First-principles data

Within MS0, wurtzite-stannite HgAg₂GeS₄ (remark: doubtful: it includes the strain energy of another functional's geometry) is found to have an E_form of -0.2 eV atom⁻¹. Within r2SCAN+D3(BJ), Ti₂HfSiO₈ in Cmm2 is found to have an E_form of -3.3 eV atom⁻¹. HfFeGe in I4/mmm was studied in DFT-r2SCAN, where its E_form equals -0.6 eV atom⁻¹. Within PBEsol+D3(BJ), Al₆GaInN₈ in P3m1 (remark: doubtful: it includes the strain energy of another functional's geometry) is found to have an E_form of -1.3 eV atom⁻¹. Within PET-MAD-S 1.6 (machine-learned potential), CuAg₄Li in Amm2 is found to have an E_form of 0.0 eV atom⁻¹. BiYO₃ in R3c was studied in MACE-MPA-0+D3(BJ) (machine-learned potential), where its E_form equals -2.6 eV atom⁻¹. Within SCAN, Pd₁₂NbTaSc₂ in I4/mmm (remark: doubtful: it includes the strain energy of another functional's geometry) is found to have an E_form of -0.7 eV atom⁻¹. Within DFT-r2SCAN, TiV3C2AsP in Cm is found to have an E_form of -0.8 eV atom⁻¹. PtFe₅ in R3̄m was studied in MACE-MPA-0 (machine-learned potential) (remark: not the ground state; doubtful: it relaxed to a cell whose proportions differ from the given one's by over 8%), where its E_form equals 0.5 eV atom⁻¹. SnGa₂Ba₂GeSb₆ in Pm was studied in DFT-PBEsol, where its E_form equals -0.3 eV atom⁻¹. Bi₄AuPd in P2₁/c was studied in DFT-HSE06 (remark: doubtful: it includes the strain energy of another functional's geometry), where its E_form equals -0.1 eV atom⁻¹. Within WC, HfPo in P6₃/mmc is found to have an E_form of -0.1 eV atom⁻¹. Within r2SCAN+D3(BJ), Al₅Zn₃ in R3̄m (remark: doubtful: it includes the strain energy of another functional's geometry) is found to have an E_form of 0.0 eV atom⁻¹. Within DFT-r2SCAN, SnNb₂Hf in P2₁/m is found to have an E_form of -0.2 eV atom⁻¹. MoCrCN in P3m1 was studied in DFT-PBEsol, where its E_form equals -0.4 eV atom⁻¹. InCoTi₂ in C2/m was studied in DFT-r2SCAN, where its E_form equals -0.3 eV atom⁻¹.